Calculated properties

Task: estimate the r2SCAN result for Mg2HgZn2Se5 in I-4m2 (at 0.5 GPa).
Answer: lattice constant a 4.131 Å, lattice constant c 29.52 Å, density 5.107 g/cm³, mean distance to the nearest neighbour 2.512 Å, shortest distance from Hg to its first shell of neighbours 2.652 Å and longest distance from Hg to its first shell of neighbours 2.652 Å